Computed values

PBE0-D3(BJ)//ωB97X-D3(BJ) predicts that the gas-phase DEA reaction SiClBr + e⁻ → SiBr + Cl⁻ (remark: not checked against measurements) has a minimum energy thermochemically required for the reaction at 0 K of 0.83 eV.

LAK on r2SCAN geometries predicts that an In atom (bonded to 5 O at 2.06 to 2.23 Å) in a-In2O3 (defect-free, melt-quenched sample 3) (remark: such values missed their lab check, which had only other elements; a learned potential made the glass) has a C_Q(¹¹⁵In) of 317 MHz.